InGaZnO4 (amorphous, low density, 5.53 g/cm³), In atom (bonded to 5 O; 3.66 Å from the defect) at an O vacancy holding one H (charge +1; as H on metal; the missing O was bonded to 3 Ga and 1 Zn; nearest metals Ga at 2.1 Å, Zn at 2.2 Å, Ga at 2.4 Å, Ga at 2.5 Å and Ga at 3.1 Å)
functional: r2SCAN
remark: such values missed their lab check, which had only other elements; a learned potential made the glass; the structure isn't a minimum in HSE06
quadrupole coupling C_Q of ¹¹⁵In: 329 MHz
field-gradient asymmetry η: 0.53